{"formula": "BaSeO₃", "sg": "R3m", "xc": "r2SCAN", "volume [Å³/atom]": 17}
{"formula": "SrGaSn", "sg": "P-6m2", "xc": "anisotropic Eliashberg theory in r2SCAN", "superconducting temperature by anisotropic Eliashberg theory in r2SCAN [K]": 0.4}
{"formula": "orthorhombic MgSiN₂", "sg": "Pna2₁", "case": "(100) surface", "xc": "r2SCAN", "ionization energy [eV]": 4.9}
{"formula": "scheelite-type YAsO₄", "xc": "r2SCAN", "lattice thermal conductivity along a at 300 K by the Boltzmann equation in r2SCAN [W/(m K)]": 12.92, "lattice thermal conductivity along b at 300 K by the Boltzmann equation in r2SCAN [W/(m K)]": 12.92, "lattice thermal conductivity along c at 300 K by the Boltzmann equation in r2SCAN [W/(m K)]": 8.99, "free path beyond which half of the heat is carried at 300 K by the Boltzmann equation in r2SCAN [nm]": 29.7, "mean lattice thermal conductivity with one isotope of each element at 300 K by the Boltzmann equation in r2SCAN [W/(m K)]": 11.62, "share of the heat-carrying phonons' scattering that is by four-phonon collisions at 300 K by the Boltzmann equation in r2SCAN [%]": 2.8}
{"formula": "wurtzite BP", "xc": "r2SCAN+rVV10", "calculated band gap [eV]": 1.1, "experiment": "BP (zincblende, F-43m): band gap = 2.1 eV (300 K)"}
{"formula": "Ni₄Be₂GeSi", "sg": "P4/mmm", "xc": "r2SCAN", "net moment [μB/atom]": 0.0}
{"formula": "Ta₅CN₄", "sg": "P-6m2", "xc": "r2SCAN", "volume [Å³/atom]": 11}
{"formula": "SrZn2Sb2", "sg": "P4/nmm", "xc": "r2SCAN+rVV10", "energy of formation [eV/atom]": -0.5}
{"formula": "ScSbS3", "sg": "P21/m", "case": "temperature: 300", "xc": "Boltzmann equation in PET-MAD, on a structure that the potential relaxed and DFT didn't", "mean lattice thermal conductivity at 300 K by the Boltzmann equation in a learned potential [W/(m K)]": 3.08, "lattice thermal conductivity in its best direction at 300 K by the Boltzmann equation in a learned potential [W/(m K)]": 6.58, "lattice thermal conductivity in its worst direction at 300 K by the Boltzmann equation in a learned potential [W/(m K)]": 0.96, "ratio of the best direction's lattice thermal conductivity to the worst's at 300 K by the Boltzmann equation in a learned potential": 6.83, "mean lattice thermal conductivity with one isotope of each element at 300 K by the Boltzmann equation in a learned potential [W/(m K)]": 3.09, "mean width of the phonons, as a share of their frequency, at 300 K by the Boltzmann equation in a learned potential [%]": 2.05}
{"formula": "Ir₃Ge₂Te", "sg": "P2₁/c", "xc": "r2SCAN, with independent particles", "film's extinction coefficient k at 193 nm": 2.37, "film's refractive index n at 193 nm": 2.31, "thickness for an optical density of 3 at 193 nm [nm]": 44}
{"formula": "NaYVWO₆", "sg": "P2₁", "xc": "r2SCAN+U", "largest atomic moment [μB]": 1.51, "magnetisation [T]": 0.00, "lead of parallel spins over the best other order [meV per magnetic atom]": -1.2}
{"formula": "Rb₂K₂CuCdSnAs", "sg": "Pmma", "xc": "r2SCAN", "density [g/cm³]": 3.63, "cohesive energy [eV/atom]": 2.10}
{"formula": "MgCdSb₂", "sg": "P2₁/c", "xc": "HSE06", "calculated least direct gap [eV]": 1.24}
{"formula": "Sr₂₁Nd₆O₂₆", "sg": "I4/mmm", "xc": "r2SCAN", "shear modulus [GPa]": 60, "Young's modulus [GPa]": 150}
{"formula": "Zn₅Ga₁₂O₂N₁₄", "sg": "Imm2", "case": "temperature: 300", "xc": "HSE06", "lattice thermal conductivity along c at 300 K by the Boltzmann equation in HSE06 [W/(m K)]": 51.42}
{"formula": "GeSiF₆", "sg": "C2/c", "case": "(111) surface", "xc": "r2SCAN+rVV10", "surface energy [J/m2]": 0.4}
{"formula": "Ni₇O₈", "sg": "Cmmm", "xc": "r2SCAN+U", "density [g/cm³]": 6.28, "energy above competing phases [meV/atom]": 23}
{"formula": "WBO₃", "sg": "R-3c", "xc": "HSE06", "calculated least direct gap [eV]": 2.77, "calculated band gap with spin-orbit coupling [eV]": 2.45, "density [g/cm³]": 8.05, "energy above competing phases [meV/atom]": 294}
{"formula": "MgRu", "sg": "P4/mmm", "xc": "r2SCAN", "shear modulus [GPa]": 32, "Young's modulus [GPa]": 88}
{"formula": "Al2B3", "sg": "R-3m", "xc": "phonons alone in r2SCAN, at 300 K", "mean free path of electrons at 300 K in r2SCAN, with any correction for spin-orbit coupling [nm]": 19.1, "phonon-limited resistivity at 300 K [μΩ cm]": 6.72}
{"formula": "KB₄N₄", "sg": "R3m", "xc": "r2SCAN+rVV10", "energy of formation [eV/atom]": -1.2}
{"formula": "Tl₂Ni₂O₇", "sg": "C2", "case": "(001) surface, NM calculation", "xc": "r2SCAN+U", "remark": "may be polar", "surface energy [J/m2]": 1.3}
{"formula": "Mn₄FeAs₄", "sg": "I4/m", "xc": "r2SCAN", "volume [Å³/atom]": 17}
{"formula": "CuAl5S8", "sg": "F-43m", "xc": "r2SCAN", "volume [Å³/atom]": 18}
{"formula": "Sc₂SeS₂", "sg": "Immm", "case": "(011) surface", "xc": "r2SCAN", "surface energy [J/m2]": 0.4}
{"formula": "Li2MgTi4Pt4In4", "sg": "P-42m", "xc": "r2SCAN", "energy of formation [eV/atom]": -0.7}
{"formula": "Y₂O₂S", "sg": "P6₃/mmc", "xc": "HSE06", "lattice thermal conductivity along a at 300 K by the Boltzmann equation in HSE06 [W/(m K)]": 16.47, "lattice thermal conductivity along b at 300 K by the Boltzmann equation in HSE06 [W/(m K)]": 16.47, "lattice thermal conductivity along c at 300 K by the Boltzmann equation in HSE06 [W/(m K)]": 11.00, "free path beyond which half of the heat is carried at 300 K by the Boltzmann equation in HSE06 [nm]": 41.6, "mean lattice thermal conductivity with one isotope of each element at 300 K by the Boltzmann equation in HSE06 [W/(m K)]": 14.70, "share of the heat-carrying phonons' scattering that is by four-phonon collisions at 300 K by the Boltzmann equation in HSE06 [%]": 3.2}
{"formula": "KTl₂Pt₂Ir₃Te₁₀", "sg": "C2/m", "xc": "HSE06 with spin-orbit coupling", "band gap by HSE06 with spin-orbit coupling [eV]": 0.12, "inversion energy by HSE06 (negative if inverted) [eV]": 0.51}
{"formula": "ZnB2S4", "sg": "I-4", "xc": "G0W0 with spin-orbit coupling", "calculated band gap [eV]": 4.1}
{"formula": "Ga2V4O13", "sg": "C2/m", "xc": "r2SCAN+U", "electronic permittivity": 5.54, "lowest optical vibration [cm⁻¹]": 69, "highest vibration at Γ, with the longitudinal shift [cm⁻¹]": 1052, "largest principal refractive index": 2.47, "largest principal Born charge of V [e]": 8.07}
{"formula": "SmLu3Al2O9", "sg": "P21/c", "xc": "r2SCAN", "remark": "4f moments left out", "net moment [μB/atom]": 0.0}
{"formula": "Mo₂O₃(PO₄)₂", "sg": "Fmm2", "xc": "r2SCAN+U", "energy of formation [eV/atom]": -2.1}